- hexagonal BaMg6Ga4 (space group P-6m2, No. 187): r2SCAN meta-GGA NN Mg–Ga separation 2.74 angstrom, NN Ba–Mg separation 3.62 angstrom
- CsMgScSe3 (space group P21/m): r2SCAN+rVV10 NN Mg–Se separation 2.49 angstrom, NN Sc–Se separation 2.61 angstrom, NN Cs–Se separation 3.56 angstrom
- orthorhombic La3MgZn (space group Cmcm, No. 63): r2SCAN meta-GGA NN La–Mg separation 3.31 angstrom, NN La–Zn separation 3.32 angstrom
- tetragonal SrCaLa2Ru (space group P4/mmm, No. 123): r2SCAN meta-GGA NN La–Ru separation 2.75 angstrom, NN Ca–Ru separation 3.04 angstrom, NN Sr–Ca separation 3.88 angstrom